DFT results

Formula, Space group, Case, Functional, Remark, Effective mass of electrons [m_0]
Al1 P1 Pt2 Ti2, R3m, -, LDA, -, 0.51
WMo3S5Se3, Cm, -, GFN1-xTB (tight binding), doubtful, 0.97
Ga1 O3 Sc1, R3c, using the GaAlO3 cell parameters, PBE, doubtful, 2.61
Zr3TiSe8, Amm2, -, r2SCAN, doubtful, 1.10
monoclinic ZrO2, P21/c, "+1.5% uniaxial strain along [010], other dimensions held", r2SCAN, -, 1.39
AlGaS3, C2/m, -, PBEsol, -, 0.60
GeZr3O8, C222, -, PBE, -, 1.68
MgCd3Se4, Amm2, +1.5% uniaxial strain along [100], revPBE, -, 0.10
cubic antimony trioxide, -, -, rev-vdW-DF2, -, 0.56
Ga1 In3 S1 Se3, -, two-dimensional crystal, LDA, -, 0.18
Ga2AlSb3, P3m1, -, PBEsol, doubtful: the gap is so narrow that the bands may be inverted, 0.02
K3 Na1 O6 Te2, P-3, -2.4% isotropic strain within the (0001) plane, PBEsol, -, 1.15
As1 K6 P1, P-6m2, -, PBE+D3(BJ), doubtful: the gap is so narrow that the bands may be inverted, 0.11
P4 Sr3, Fdd2, -, PBEsol, doubtful, 0.74
Ge2 Sb1 Sc1 Te5, P3m1, -0.75% isotropic strain within the (0001) plane, rev-vdW-DF2, doubtful, 0.46
Al1 Cu1 O4 Si1, I212121, pressurized to 3 GPa, rev-vdW-DF2, -, 0.48